Computed values

Q: What does DFT-r2SCAN give for Sr3Au3Al2 in Cmcm?
A: The bulk modulus is 44 GPa.